With HSE06 hybrid DFT, we obtain for scheelite-type barium tungstate (space group I4$_1$/a) (+3% biaxial strain parallel to (001), zero out-of-plane strain) a theoretical energy gap of 6.32 eV.
With DFT (PBEsol), we obtain for PdTl2Cl6 (space group Fm-3m) a bulk modulus of 20 GPa.
Calculations on orthorhombic Pd$_2$AuZn (space group Cmmm) with AM05 yield a density of states N(E) averaged over approximately E$_F$ ± 0.4 eV of 0.299 states/eV per atom.
With HSE06 hybrid DFT, we obtain for monoclinic BeIn$_2$SnAs$_2$P$_2$ (space group C2) (pressure: 2 GPa) a softest optical mode frequency at q = 0 (negative if unstable) of 74.12 cm-1.
Calculations on tetragonal Al$_2$Se$_5$ (space group I4/m) (under uniaxial strain of -1% in the [100] direction) with DFT (PBEsol) (remark: without LO-TO splitting) yield an ω$_{max}$(Γ) of 399 cm-1.
Calculations on SrHOI (space group P63mc) with MACE-MPA-0 (machine-learned potential) (remark: without LO-TO splitting) yield an ω$_{max}$(Γ) of 3591 cm-1.
With DFT (PBEsol), we obtain for trigonal Li$_3$ScAs$_2$ (space group P$\bar{3}$m1) a softest optical mode frequency at q = 0 (negative if unstable) of 133.0 cm-1.
Calculations on monoclinic Pt$_3$TeS$_5$ (space group Cm) (under uniaxial strain of -3% in the [010] direction) with rVV10 yield a softest optical mode frequency at q = 0 (negative if unstable) of 54.69 cm-1.
Calculations on C49 hafnium digermanide (-1.5% (001) biaxial strain) with HISS yield a theoretical energy gap of 0.00 eV. Measurements on unstrained HfGe2 (Cmcm) find a band gap of 0 eV (a metal, no gap).
With r2SCAN meta-GGA, we obtain for rhombohedral Sn$_3$NO$_4$F$_3$ (space group R3) a V/N of 17.5 A^3/atom.
With RPA@r2SCAN, we obtain for monoclinic Ta$_2$Nb$_2$Pt (space group Cm) a formation energy per atom of -0.23 eV per atom.
Calculations on CdHg2In3Sb3Se3 (space group Cm) with HSE06 hybrid DFT yield a theoretical energy gap of 0.21 eV.